DFT results

Compound & Symmetry & Theory & Remark & E$_{mix}$ (ref. CaSn$_2$S$_3$ and CaSn$_2$Se$_3$, both I4/mmm) [meV atom⁻¹] \\
\hline
Sn$_2$CaSe$_2$S & Amm2 & LDA & doubtful: it includes the strain energy of another functional's geometry & 6.121 \\